First-principles data

| Formula | Symmetry | Case | Functional | Remark | Result | experimental value |
|---|---|---|---|---|---|---|
| WMo7 | P2/m | +2.4% biaxial strain in the (100) plane, other dimensions held | EAM (force field) | - | strain energy 33.24 meV atom⁻¹; mean in-plane stress σ_∥ (positive = tensile) 13.35 GPa | - |
| In2S2Te | I4/mmm, tetragonal | - | PBE+D3 | doubtful: it includes the strain energy of another functional's geometry | heat of formation -0.12 eV per atom | - |
| TlInAsI | Fmmm, orthorhombic | - | GGA-PBE | doubtful | electronic density of states near the Fermi level (within about 0.2 eV) 0.133 states/eV per atom | - |
| Pb2SnO4 | P42/mbc | -1.2% biaxial strain in the (100) plane | GGA-PBE | - | unit-cell edge length c 6.403 Å; ρ 7.746 g/cm3; mean distance to the closest neighbouring atom 2.139 Å; shortest Sn nearest-neighbour distance 2.085 Å; longest Sn bond length in the first coordination shell 2.128 Å; perpendicular strain ε_⊥ along the (100) normal 1.646 % | unstrained Pb2SnO4 (P42/mbc): a = 8.74, c = 6.3 Å (powder) |